{"formula": "4H-SiC", "case": "substitutional yttrium impurity at the carbon site, 4H polytype, quasi-cubic (k) C site, charge +3, Y relaxed off the site, like an interstitial beside a vacancy", "xc": "HSE06 (partly with r2SCAN force constants) + T-matrix", "remark": "not checked against measurements; the defect's scattering is probably a little low; a charged defect's resonance can depend on the cell's size; from a small supercell, whose images affect the defect strongly", "lowest resonant phonon-scattering frequency (sharp or broad, from the scattering phase shifts) [THz]": 3.9}
{"formula": "ZnInGaO4", "sg": "R3m", "case": "substitutional gadolinium impurity at the indium site, ordered model, neutral", "xc": "PBEsol (partly with r2SCAN force constants) + T-matrix", "remark": "not checked against measurements; the real, disordered material conducts heat much less well", "lowest resonant phonon-scattering frequency (sharp or broad, from the scattering phase shifts) [THz]": 2.2}
{"formula": "corundum (Al2O3)", "case": "aluminum vacancies, charge -3", "xc": "PBEsol (partly with r2SCAN force constants) + T-matrix", "remark": "not checked against measurements; the defect's scattering is probably a little low; a charged defect's resonance can depend on the cell's size; the change in the bonds probably reaches beyond the atoms calculated; a lower structure may have been missed; this charge state may not be the stable one", "lowest resonant phonon-scattering frequency (sharp or broad, from the scattering phase shifts) [THz]": 7.2}
{"formula": "β-Ga2O3", "sg": "C2/m", "case": "substitutional copper impurity at the gallium site, octahedral Ga site, neutral, 2 unpaired electrons", "xc": "r2SCAN + T-matrix", "remark": "not checked against measurements; leaves out scattering by the defect's spin or reorientation", "lowest resonant phonon-scattering frequency (sharp or broad, from the scattering phase shifts) [THz]": 5.1}